According to PET-MAD-S 1.6 (machine-learned potential), SrBi2O6 in P-31m, #162 (biaxially strained by +4.5% in the (10-10) plane) has a lowest optical phonon at the zone centre (negative if imaginary) of 76.27 cm⁻¹.
At the r2SCAN+D3(BJ) level, Mg2Al2S3Te2 in P-3m1, #164 shows a lowest optical phonon at the zone centre (negative if imaginary) of 32.25 cm⁻¹.
According to DFT (PBEsol), KLi2SbS4 in I-42m has a lowest optical phonon at the zone centre (negative if imaginary) of 82.18 cm⁻¹, a mean electronic relative permittivity of 4.720, a long-wavelength refractive index (mean over directions) of 2.172 and a birefringence (extraordinary less ordinary index) of -0.010.
At the SevenNet-l3i5 (machine-learned potential) level, Mg2Hg4Se5S in Cm, #8 (biaxially strained by -0.75% in the (100) plane) shows a lowest optical phonon at the zone centre (negative if imaginary) of 23.86 cm⁻¹.
According to r2SCAN meta-GGA, Mg2GaPN4 in Pmn21 (+1.6% biaxial strain in the (001) plane, other dimensions held) has a lowest optical phonon at the zone centre (negative if imaginary) of 155.6 cm⁻¹, a mean electronic relative permittivity of 4.428 and a long-wavelength refractive index (mean over directions) of 2.104.
According to r2SCAN meta-GGA, GeSi8C in R3m, #160 ((10-10) in-plane biaxial strain of +1.5%, no out-of-plane cell relaxation) has a lowest optical phonon at the zone centre (negative if imaginary) of 76.92 cm⁻¹.
At the DFT (PBEsol) level, Y2AlInO6 in Cm, #8 (biaxially strained by -2% in the (100) plane) shows a lowest optical phonon at the zone centre (negative if imaginary) of 87.51 cm⁻¹.
At the HSE06+D3(BJ) level, AsFCl2 in Cm, #8 (under 4.5 GPa pressure) shows a lowest optical phonon at the zone centre (negative if imaginary) of 92.58 cm⁻¹.
At the r2SCAN meta-GGA level, SrHSCl in P63mc, #186 shows a lowest optical phonon at the zone centre (negative if imaginary) of 21.47 cm⁻¹, a mean electronic relative permittivity of 2.704, a long-wavelength refractive index (mean over directions) of 1.645 and a birefringence (extraordinary less ordinary index) of -0.087.
According to PET-OMat-S (machine-learned potential), Sn2Ge2S3Se in Cm, #8 has a lowest optical phonon at the zone centre (negative if imaginary) of 57.81 cm⁻¹.
According to PET-OMAD-S (machine-learned potential), YAuZnIn in F-43m has a lowest optical phonon at the zone centre (negative if imaginary) of 92.67 cm⁻¹.
At the r2SCAN meta-GGA level, HfSi2GeO8 in Cmm2, #35 shows a lowest optical phonon at the zone centre (negative if imaginary) of 68.10 cm⁻¹.